First-principles data

## Zn2Pt2Sc [P2_1/m]
r²SCAN results
interband ε2 (3 eV): 13
interband ε2 (5 eV): 10

## Re3Nb2Hf [P4/mmm]
r²SCAN results
absorption of a small sphere in water (400 to 700 nm): 9.2 μm²/μm³
absorption of a small sphere in water (700 to 1350 nm): 4.6 μm²/μm³

## Co3V2MgSb3 [Cc]
r2SCAN shifted to the HSE06 gap results
refractive index at long wavelengths: 4.40
electronic permittivity: 19.3
refractive index at 589 nm: 5.92
birefringence at long wavelengths: 0.009
birefringence at 589 nm: 0.273
onset of direct absorption at 1 per μm: 1.57 eV

## Zn2Mg2Ba [C2/m]
r²SCAN results
bulk modulus: 28 GPa

## C8H18Cl3O5Pr [P-1]
r2SCAN+rVV10 results
volume: 9.9 Å³ per atom

## Zn2Pt2YBa [P-3m1]
r²SCAN results
nearest neighbours (Pt–Zn): 2.56 Å
nearest neighbours (Y–Pt): 3.01 Å
nearest neighbours (Ba–Zn): 3.52 Å

## C2H5KN3O3PS2 [P-1]
r2SCAN+rVV10 results
electron density of states mass: 6.3 m_e
effective density of conduction states at 300 K: 4e+20 per cm³
distance to the next conduction band: 0.12 eV
hole mass: 11 m_e
hole density of states mass: 8.4 m_e
effective density of valence states at 300 K: 6.1e+20 per cm³

## Cd2MgK3Cl9 [P-3m1]
r2SCAN+rVV10 results
electron density of states mass: 0.33 m_e
effective density of conduction states at 300 K: 4.7e+18 per cm³
distance to the next conduction band: 2.32 eV
hole mass: 2.8 m_e
hole density of states mass: 11 m_e
effective density of valence states at 300 K: 8.7e+20 per cm³

## AlRu3Y2 [R-3m]
r²SCAN results
remark: metallic, and in good metals electrons carry most of the heat
bulk over shear modulus: 3.28
longitudinal sound speed: 5.06 km/s
transverse sound speed: 2.35 km/s
mean sound speed: 2.65 km/s
Debye temperature: 301 K
minimum lattice thermal conductivity: 0.79 W/(m K)

## C13H11CuN3O6 [P-1]
r2SCAN+rVV10 results
volume: 9.3 Å³ per atom

## Al3FeTa2 [P6_3/mmc]
r²SCAN results
sizes of spin moments (with spin-orbit coupling, Fe): 2.20 μB

## CuLaBaSi3 [Fmmm]
r²SCAN results
volume: 23.1 Å³ per atom

## Co4MgO8 [C2]
r2SCAN+U results
electron mass (at 2° from the normal to the bc plane): 1.4 m_e
electron mass (at 2° from c): 2.1 m_e
electron mass (along b): 2.5 m_e

## Mn2Ca2C2N [C2/m]
r²SCAN results
volume: 13.0 Å³ per atom

## AgNi8Y3 [R3m]
r²SCAN results
volume: 14.5 Å³ per atom

## La6SiSe2S3 [C2/m]
r2SCAN+rVV10 results
mean Bader basin volume (La): 23.1 Å³
mean Bader basin volume (Si): 34.4 Å³
mean Bader basin volume (Se): 32.6 Å³
mean Bader basin volume (S): 28.9 Å³